DFT results

Crystal, Symmetry, Method, net magnetic moment μ [Bohr magnetons per atom]
CeY, R-3m, DFT (r2SCAN), 0.66